DFT results

Task: estimate the HSE result for TiHf8 (space group P6/mmm).
Answer: density of states within about 0.4 eV of the Fermi level 0.650 states/eV per atom

Q: What does GGA-PBEsol give for a Sb(P) center (site 3 of 4) in AlB3P4 (space group R3m) (1 in 16)?
A: The density of states within about 0.4 eV of the Fermi level is 0.156 states/eV per atom.